DFT-r2SCAN predicts that Er₃PdSn₃ (space group C2/m) has a shear modulus G of 39 GPa and a Young modulus of 102 GPa. r2SCAN+rVV10 gives Ag₂CdSnTe₃Se (space group Cm) a shear modulus G of 12 GPa and a Young modulus of 34 GPa. r2SCAN+rVV10 gives 4H-SiC (space group P63mc) a shear modulus G of 202 GPa and a Young modulus of 469 GPa. When SiC (P63mc) is measured, the Young's modulus is 453 GPa (4-layer polytype, ceramic, mixed 4H/6H, powder with 1.69 wt% O, 3.20 g/cm3). When SiC (phase not stated) is measured, the shear modulus is 170 GPa (polycrystal, 298 K). DFT-r2SCAN predicts that K₂GeTe₄ (space group P2₁/c) has a shear modulus G of 5 GPa and a Young modulus of 13 GPa. r2SCAN+rVV10 predicts that PtGa15Se40 (space group P1) has a shear modulus G of 13 GPa and a Young modulus of 32 GPa. r2SCAN+rVV10 predicts that TaSe₃ (space group P2₁/m) has a shear modulus G of 27 GPa and a Young modulus of 69 GPa. DFT-r2SCAN predicts that ScRh₂Al (space group Fm3̄m) has a shear modulus G of 95.8 GPa and a Young modulus of 244 GPa. DFT-r2SCAN predicts that AgGaTeSe (space group Cc) has a shear modulus G of 18 GPa and a Young modulus of 48 GPa. DFT-r2SCAN predicts that Mn₄FeGa (space group Cmmm) has a shear modulus G of 63 GPa and a Young modulus of 148 GPa. r2SCAN+rVV10 gives GdSb₂ (space group Cmce) a shear modulus G of 36 GPa and a Young modulus of 90 GPa. DFT-r2SCAN gives Nd₅Se₄ (space group R3̄m) a shear modulus G of 23 GPa and a Young modulus of 63 GPa. r2SCAN+U predicts that Sr8Mn3N8 (space group C2/m) has a shear modulus G of 35 GPa and a Young modulus of 88 GPa. DFT-r2SCAN gives ReSbO₆ (space group P2₁/m) a shear modulus G of 95 GPa and a Young modulus of 200 GPa. DFT-r2SCAN predicts that Sr3Pd2O5 (space group Immm) has a shear modulus G of 62 GPa and a Young modulus of 157 GPa. r2SCAN+D4 predicts that ZrGe16Si15S48 (space group P1) has a shear modulus G of 12 GPa and a Young modulus of 29 GPa. r2SCAN+rVV10 predicts that La3PbO (space group Pm-3m) has a shear modulus G of 38 GPa and a Young modulus of 97 GPa. DFT-r2SCAN predicts that Cr₄Re (space group I4/m) has a shear modulus G of 127 GPa and a Young modulus of 306 GPa. DFT-r2SCAN gives Al2S3 (space group R-3c) a shear modulus G of 60 GPa and a Young modulus of 151 GPa. DFT-r2SCAN predicts that Ag₂SnTe₂S (space group Cmc2₁) has a shear modulus G of 13 GPa and a Young modulus of 35 GPa. DFT-r2SCAN predicts that KSrVO4 (space group P212121) has a shear modulus G of 35 GPa and a Young modulus of 89 GPa. DFT-r2SCAN gives Ca2Pt3Ga (space group R-3m) a shear modulus G of 53 GPa and a Young modulus of 139 GPa. DFT-r2SCAN gives TiAu3 (space group Pmmn) a shear modulus G of 53 GPa and a Young modulus of 142 GPa. DFT-r2SCAN gives Co₁₂Pt₁₇ (space group I4̄3m) a shear modulus G of 58 GPa and a Young modulus of 160 GPa. DFT-r2SCAN gives La4Sb3S (space group R-3m) a shear modulus G of 35 GPa and a Young modulus of 87 GPa.